First-principles data

* wurtzite Al₀.₆₇Sc₀.₃₃N doped with 16.7% B on the cation sites, (0001) film, ε_xx = ε_yy = 0%, single SQS cell (Al₂₄Sc₁₆B₈N₄₈): PBEsol (remark: the same calculation in r2SCAN+rVV10 missed its lab check) optical dielectric constant normal to the c-axis 5.81, electronic contribution-only relative permittivity ε_∞,33, 3 ∥ c 5.97
* a-TiO₂ (4.1 OH/nm²), bis(ethylcyclopentadienyl)ruthenium adsorbed on a full inhibitor layer of aniline (bound by aniline + OH* → C6H6N* + H2O; 2.7 per nm²), 1.46 nm² surface unit cell: transition-state theory on rev-vdW-DF2//r2SCAN+rVV10 (remark: not checked against measurements; one patch of a glass that a learned potential made; with estimated vibrations) k_B T² d ln k_des/dT for molecular desorption at 250 °C 0.91 eV, log10 k_des (k_des in s⁻¹) for desorption of the intact molecule at 150 °C 7.4, log10 k_des (k_des in s⁻¹) for desorption of the intact molecule at 250 °C 9.5, log10 k_des (k_des in s⁻¹) for desorption of the intact molecule at 350 °C 10.9
* α-Al₂O₃ in #167, nitrogen in an interstitial position, charge state -3, free-carrier scattering neglected, defect concentration 1 × 10²⁰ cm⁻³: r2SCAN + T-matrix and Boltzmann transport (remark: this method missed its lab check on dopants that give free carriers; the defect's scattering is probably a little low) mean phonon-defect scattering rate at 2 THz (force-constant perturbation only) 0.96 ns⁻¹, mean phonon-defect scattering rate at 3 THz (force-constant perturbation only) 5.8 ns⁻¹, mean phonon-defect scattering rate at 4 THz (force-constant perturbation only) 32 ns⁻¹, mean phonon-defect scattering rate at 6 THz (force-constant perturbation only) 300 ns⁻¹, mean phonon-defect scattering rate at 8 THz (force-constant perturbation only) 230 ns⁻¹, mean phonon-defect scattering rate at 12 THz (force-constant perturbation only) 270 ns⁻¹
* amorphous Ga-Zn oxide (Ga:Zn = 2:1), Ga atom (neighbours O at 1.82, 1.85, 1.89 and 1.96 Å; nearest metal Zn at 2.87 Å; 1.78 Å from the defect) at an O vacancy (charge +1; the missing O was bonded to 3 Ga; nearest metals Ga at 1.6 Å, Ga at 1.8 Å, Ga at 1.9 Å, Ga at 3.3 Å and Zn at 3.5 Å): LAK on r2SCAN geometries (remark: a learned potential made the glass; it may ionize in a larger cell; this form is never the stable one in HSE06) s-like net spin within the atom's PAW radius 0.006 electrons, p-projected spin density integrated over the atomic PAW sphere 0.000 electrons, local d spin magnetization in the PAW sphere 0.001 electrons
* amorphous In-Ga-Zn oxide (In:Ga:Zn = 4:2:3), Zn atom (bonded to 5 O; 3.41 Å from the defect) at an O vacancy (charge +2; the missing O was bonded to 2 In and 2 Ga; nearest metals Ga at 2.3 Å, In at 2.3 Å, Ga at 2.6 Å, In at 2.6 Å and In at 3.4 Å): r2SCAN (remark: not checked against measurements; a learned potential made the glass; without the cell's charged background, about 0.2 eV higher per unit of positive charge; with the core hole its sign may differ) initial-state chemical shift of the Zn 1s binding energy from its mean in the defect-free film -0.52 eV, initial-state contribution to the Zn 1s binding energy shift, referenced to the same atom with no defect present 0.01 eV
* P on Se's site in free-standing monolayer PdSe2 (pentagonal): dielectric-dependent range-separated hybrid r2SCAN preferred charge state when the Fermi level lies at the middle of the band gap 0.00 e, upper end of the range of stable charges 1 e, minimum stable defect charge q_min -1 e
* a-SiO₂ (4.1 OH/nm²), N atom (in C4H12NSi; bonded to H, C and Si; accepting an H bond from O) of the adsorbed product of the step O-H* + SiH2(NHtBu)2 → O-SiH2(NHtBu)* + tBuNH2, surface coverage 0.69 nm⁻²: r2SCAN+rVV10 (remark: one small patch, and a learned potential made the glass; the surface is metastable, as it has a lower form; the product may have lower forms) interatomic distance between bonded N and H atoms 1.02 Å, interatomic distance between bonded N and C atoms 1.50 Å, interatomic distance between bonded N and Si atoms 1.75 Å, H···acceptor distance of the hydrogen bond accepted from O 1.73 Å, z coordinate relative to the highest non-hydrogen atom of the slab without adsorbate -0.1 Å
* an interstitial O2 molecule in amorphous In-Ga-Zn oxide (In:Ga:Zn = 2:1:1), at a site beside a void where it rests at charge 0 as a triplet O2 molecule, with O bonded to no metal, and O bonded to Zn at 2.38 Å, In at 2.63 Å: HSE06 (remark: a learned potential made the glass; not checked against measurements, and a related check on crystals missed; one site in one model) (0/-2) defect level below the bottom of the conduction band 0.70 eV, (0/-1) defect level below the bottom of the conduction band 0.58 eV, (-1/-2) defect level below the bottom of the conduction band 0.82 eV